Within HSE06 hybrid DFT, GaO in Immm is found to have a cell volume per atom of 13 Å^3/atom.